At the ωB97M-V/C-PCM//B3LYP-D4 level, the aqueous cleavage of the Si-N bond of SiF3-NHCH3 (a cluster model of SiCN) by OH⁻ (3 further explicit waters, etchant at 1 mol/L, associative path) (remark: this method missed its lab check) shows a Gibbs energy of the reactant complex relative to the separated reactants (25 °C) of 34.7 kJ/mol, a Gibbs energy of the first transition state relative to the separated reactants (Si-O forms, 25 °C) of 34.2 kJ/mol, a Gibbs energy of the first intermediate relative to the separated reactants (adduct, 25 °C) of 12.0 kJ/mol, a Gibbs energy of the second intermediate relative to the separated reactants (adduct, 25 °C) of -70.6 kJ/mol, a Gibbs energy of the third transition state relative to the separated reactants (3 H transfers, 25 °C) of -27.8 kJ/mol and a Gibbs energy of the third intermediate relative to the separated reactants (adduct, 25 °C) of -73.1 kJ/mol.
At the LC-ωPBE-D3(BJ)/SMD//B3LYP-D4 level, Si-N bond breaking in silicon nitride (modeled by the cluster SiH(OH)2-NHSiH3) by an aqueous F⁻/NH4⁺ etchant (reactants plus 3 explicit H2O, preformed etchant complex conc. 1 M, associative mechanism) (remark: this method missed its lab check) shows a Gibbs energy of the reactant complex relative to the separated reactants (25 °C) of 19.1 kJ/mol, a Gibbs energy of the first transition state relative to the separated reactants (Si-F forms, 25 °C) of 38.7 kJ/mol, a Gibbs energy of the first intermediate relative to the separated reactants (adduct, 25 °C) of 31.1 kJ/mol, a Gibbs energy of the second transition state relative to the separated reactants (H transfer, 25 °C) of 58.3 kJ/mol, a Gibbs energy of the second intermediate relative to the separated reactants (adduct, 25 °C) of 16.5 kJ/mol and a Gibbs energy of the third transition state relative to the separated reactants (Si-N breaks and H transfer, 25 °C) of 18.3 kJ/mol.
At the r2SCAN-D4/SMD//B3LYP-D4 level, the cleavage of the Si–O bond by HF in water for the SiF3-OSi(OH)3 cluster model of SiO2 (no added explicit water, 1 mol L⁻¹ etchant, associative reaction path) (remark: this method missed its lab check) shows a Gibbs energy of the reactant complex relative to the separated reactants (25 °C) of 5.4 kJ/mol, a Gibbs energy of the first transition state relative to the separated reactants (Si-F forms and H transfer, 25 °C) of 91.7 kJ/mol, a Gibbs energy of the intermediate relative to the separated reactants (adduct, 25 °C) of 11.7 kJ/mol and a Gibbs energy of the product complex relative to the separated reactants (25 °C) of 11.5 kJ/mol.
According to r2SCAN-D4/SMD//B3LYP-D4, the joint attack of H3PO4 and H3O⁺ in water that cleaves the Si–O bond of Si(OH)3-OGe(OH)3 (a molecular model of SiGe oxide) (reactants plus 3 explicit H2O, preformed etchant complex conc. 1 M, associative mechanism) (remark: this method missed its lab check) has a Gibbs energy of the reactant complex relative to the separated reactants (25 °C) of 12.6 kJ/mol, a Gibbs energy of the first intermediate relative to the separated reactants (adduct, 25 °C) of 41.1 kJ/mol, a Gibbs energy of the second transition state relative to the separated reactants (H transfer, 25 °C) of 51.2 kJ/mol, a Gibbs energy of the second intermediate relative to the separated reactants (adduct, 25 °C) of 54.5 kJ/mol and a Gibbs energy of the product complex relative to the separated reactants (25 °C) of 16.6 kJ/mol.